DFT results

| Compound | Symmetry | Method | Result |
|---|---|---|---|
| Li2UBr6 | P-31c, no. 163 | r2SCAN+rVV10 | nearest-neighbour Li–Br distance 2.74 Å; nearest-neighbour U–Br distance 2.78 Å |
| Nb7B6C3 | Cmmm, no. 65 | r²SCAN | nearest-neighbour spacing d(B–B) 1.80 Å; nearest-neighbour Nb–C distance 2.14 Å; nearest-neighbour Nb–B distance 2.35 Å |
| Sc2V2O7 | Fd-3m, no. 227 | r2SCAN+U | nearest-neighbour V–O distance 1.91 Å; nearest-neighbour Sc–O distance 2.10 Å |
| Ca2Zr7O16 | R-3 | r²SCAN | nearest-neighbour Zr–O distance 2.03 Å; nearest-neighbour Ca–O distance 2.43 Å |
| CaY2O4 | Cmcm, no. 63 | r²SCAN | nearest-neighbour Y–O distance 2.20 Å; nearest-neighbour Ca–O distance 2.29 Å |
| Cr2TiO5 | Cmcm, no. 63 | r2SCAN+U | nearest-neighbour Ti–O distance 1.84 Å; nearest-neighbour Cr–O distance 1.94 Å |
| InPO4·H2O | P-1 | r²SCAN | nearest-neighbour H–O distance 0.98 Å; nearest-neighbour P–O distance 1.51 Å; nearest-neighbour In–O distance 2.08 Å |
| Fe2P2O7 | P-1, no. 2 | r2SCAN+U | nearest-neighbour P–O distance 1.52 Å; nearest-neighbour Fe–O distance 2.00 Å |
| CsCdPO4 | P21 | r²SCAN | nearest-neighbour P–O distance 1.54 Å; nearest-neighbour Cd–O distance 2.16 Å; nearest-neighbour Cs–O distance 2.93 Å |
| CuScTe2 | R3m | r2SCAN+rVV10 | nearest-neighbour Cu–Te distance 2.54 Å; nearest-neighbour Cu–Sc distance 2.79 Å |
| CaNi(SO4)2 | C2/m, no. 12 | r2SCAN+U | nearest-neighbour S–O distance 1.45 Å; nearest-neighbour Ni–O distance 2.00 Å; nearest-neighbour Ca–O distance 2.37 Å |
| Tl2Sr(SeO4)2 | R-3m, no. 166 | r²SCAN | nearest-neighbour Se–O distance 1.64 Å; nearest-neighbour Sr–O distance 2.61 Å; nearest-neighbour Tl–O distance 2.67 Å |
| spinel ZnSc2Se4 | - | r²SCAN | nearest-neighbour Zn–Se distance 2.47 Å; nearest-neighbour Sc–Se distance 2.70 Å |
| Sr3Cu2Fe2O5Se2 | I4/mmm | r²SCAN | nearest-neighbour Fe–O distance 1.87 Å; nearest-neighbour Cu–Se distance 2.50 Å; nearest-neighbour Sr–O distance 2.53 Å |
| HgCd3S4 | Pmn21 | r2SCAN+rVV10 | nearest-neighbour Cd–S distance 2.53 Å; nearest-neighbour Hg–S distance 2.56 Å |
| KNaPrTaO5 | P4/nmm, no. 129 | r²SCAN | nearest-neighbour Ta–O distance 1.84 Å; nearest-neighbour Na–O distance 2.26 Å; nearest-neighbour Pr–O distance 2.50 Å; nearest-neighbour K–O distance 2.90 Å |